1. AlZr4N3 (No. 194): Meep, on r2SCAN wire-grid extinction ratio at 365 nm 16.8 dB, wire-grid transmittance at 365 nm 61 %